process TaHCl3(g) + e⁻ → TaHCl2(g) + Cl⁺(g) + 2e⁻ | PBE0-D3(BJ)//ωB97X-D3(BJ) (remark: not checked against measurements) | thermochemical threshold at 0 K 17.55 eV